1. LaPtAl4Ge2 (R-3m): optPBE-vdW average DOS within approximately ±0.2 eV of the Fermi level 0.230 states/eV per atom
2. CdAu2Sn (Pm), on the lattice of MgAu2Sn: DFT-PBEsol average DOS within approximately ±0.2 eV of the Fermi level 0.305 states/eV per atom, mean carrier speed at the Fermi energy 9.460 10⁵ m/s, direction-averaged ωp 6.921 eV, ρ0λ averaged over transport directions 11.33 10⁻¹⁶ Ω m²
3. Ba2In3Ge (R-3m): DFT-r2SCAN average DOS within approximately ±0.2 eV of the Fermi level 0.413 states/eV per atom, GH 25.70 GPa, Young's modulus E in the Hill approximation 63.30 GPa, single-crystal elastic constant C11 77.44 GPa, single-crystal elastic constant C12 25.37 GPa, single-crystal elastic constant C13 22.13 GPa
4. Ti3PtB4 (Pmmm), on the lattice of V3PtB4: BLYP average DOS within approximately ±0.2 eV of the Fermi level 0.384 states/eV per atom
5. Ti5CuAl4 (P4/mmm): DFT-r2SCAN average DOS within approximately ±0.2 eV of the Fermi level 0.769 states/eV per atom
6. Mg2Ru2P (P4/mbm): DFT-PBEsol average DOS within approximately ±0.2 eV of the Fermi level 0.322 states/eV per atom, GH 62.79 GPa, Young's modulus E in the Hill approximation 164.4 GPa, single-crystal elastic constant C11 275.8 GPa, single-crystal elastic constant C12 192.3 GPa, single-crystal elastic constant C13 61.08 GPa
7. HfPdIn2 (P4/mmm): vdW-DF3-opt1 average DOS within approximately ±0.2 eV of the Fermi level 0.380 states/eV per atom, mean carrier speed at the Fermi energy 6.216 10⁵ m/s
8. PdPtAgGa (I4/mmm): AM05 average DOS within approximately ±0.2 eV of the Fermi level 0.264 states/eV per atom